Crystal; Case; Functional; net Bader charge of one nitrogen atom located 1.5 Å from the centre of the defect [e]; Average net Bader charge of 2 nitrogen atoms at a distance of 2.2 Å from the defect centre [e]; Average net Bader charge of 2 silicon atoms at a distance of 2.7 Å from the defect centre [e]; net Bader charge of one nitrogen atom located 2.9 Å from the centre of the defect [e]; Average net Bader charge of 2 silicon atoms at a distance of 3.0 Å from the defect centre [e]; Average net Bader charge of 2 silicon atoms at a distance of 3.1 Å from the defect centre [e]
β-silicon nitride; magnesium–oxygen complex (Mg_Si–O_i), in the q = -2 charge state; r2SCAN; -1.56; -2.27; 3.08; -2.27; 3.08; 3.08